Computed values

Crystal  Symmetry  Functional  Result
Y₅Bi₄Se  I4/m  r2SCAN+rVV10  mean Bader basin volume (Y) 17.2 Å³; mean Bader basin volume (Bi) 43.8 Å³; mean Bader basin volume (Se) 35.5 Å³
Rb4NpPu3O8  R-3m  HSE06 hybrid DFT  theoretical band gap 1.65 eV
Cu₅Sb₂  Ibam  r2SCAN meta-GGA  field gradient Vzz (Sb) -2.69 ×10²¹ V/m²; field gradient's asymmetry (Sb) 0.80; quadrupole coupling size (Sb) 35.3 MHz; highest NQR line (Sb) 9.65 MHz
SrPdAuAl2  P4/nmm  r2SCAN meta-GGA  width of hyperbolic range 0.00 eV; mean interband ε2 from 800 to 2500 nm 40
ZnBeSe2  Cm  r2SCAN meta-GGA  nearest neighbours (Be–Se) 2.22 Å; nearest neighbours (Zn–Se) 2.41 Å
CaMo₃(BO₃)₄  C2  r2SCAN+U  hole mass (at 2° from a) 4.0 m_e; hole mass (along b) 5.0 m_e; hole mass (at 2° from the normal to the ab plane) 14 m_e
MoMn₂P  Cmcm  r2SCAN meta-GGA  states at the Fermi level 0.59 per eV per atom
C10H32CoN6O16S2  P-1  r2SCAN+U+rVV10  other spins edge below the valence band top 0.58 eV; other spins edge above the conduction band bottom 0.00 eV
SrNi₂Sn₂  Fddd  r2SCAN meta-GGA  states at Fermi level with spin-orbit coupling 0.61 per eV per atom
Mg₄AuZn₃  R3̄m  r2SCAN meta-GGA  width of hyperbolic range 0.00 eV; mean interband ε2 from 800 to 2500 nm 56
CaMgZnGa₂  I4̄m2  r2SCAN meta-GGA  volume 20.4 Å³/atom
Ni₆GeSi  P4/mmm  HSE06 hybrid DFT  theoretical band gap 0.00 eV